Task: estimate the r2SCAN-D4//ωB97X-D3(BJ) result for the gas-phase ion-pair formation e⁻ + Si(OH)3(OEt) → Si(OH)2(OEt)⁺ + OH⁻ + e⁻ (remark: not checked against measurements).
Answer: thermochemical threshold energy at 0 K 10.49 eV